Calculated properties

Crystal	System	Method	Remark	Result
clean Rh(111) surface	Cl atom (in Cl4W; bonded to W, and to Rh of the surface; one of 3 alike) of the adsorbed product of the step WCl5 → WCl4* + Cl*, adsorbed at a surface density of 1.01 × 10¹⁴ per cm²	r2SCAN+rVV10	the product may have lower forms	chlorine–tungsten bond length 2.39 angstrom; adsorbate–substrate bond distance d(Cl–Rh) 2.41 angstrom; height above the topmost non-hydrogen atom of the adsorbate-free surface 2.5 angstrom
bare NiSi(010), in the setting Pnma, whose b is the shortest axis	Cl atom (in Cl4W; bonded to W) of reacted WCl5 (split into Cl4W (on Ni and Si) and Cl (on Si)), coverage 0.89 per nm²	r2SCAN+rVV10	the thin slab distorts; the surface is metastable, as it has a lower form; other products may be lower	chlorine–tungsten bond length 2.27 angstrom; height above the topmost non-hydrogen atom of the adsorbate-free surface 4.0 angstrom